DFT results

Task: estimate the DFT (PBEsol) result for ZnSnSSe (Cm).
Answer: aggregate shear-wave velocity VS 1.068 km/s and Debye temperature from elastic constants 120.2 K

Task: estimate the PBEsol+D3(BJ) result for Mg3Te2Se (Immm).
Answer: aggregate shear-wave velocity VS 2.856 km/s and Debye temperature from elastic constants 331.6 K

Task: estimate the HISS result for BaGa2Se2Te2 (Cccm).
Answer: aggregate shear-wave velocity VS 1.760 km/s and Debye temperature from elastic constants 182.1 K

Q: What does DFT (PBEsol) give for LaPd5Sn2 (I4/mmm)?
A: The aggregate shear-wave velocity VS is 1.748 km/s and the Debye temperature from elastic constants is 224.6 K.